Simulation summary

formula  symmetry  theory  ΔHf [eV atom⁻¹]
MgCd2HgTe4  Pm  PBEsol  -0.43
Zn2SnGePAs3  P1  PBEsol  -0.15